PtNi₅ [C2/m, No. 12] was studied in DFT (r2SCAN), where its density of states at the Fermi energy equals 0.829 states/eV per atom, its spin polarization near E_F equals -65.31 % and its largest atomic spin magnetic moment equals 0.900 μB.
MoAg [Cmmm] was studied in DFT (PBEsol), where its DOS near E_F (about ±0.2 eV) equals 0.673 states/eV per atom and its average band velocity magnitude at E_F equals 5.645 10⁵ m/s.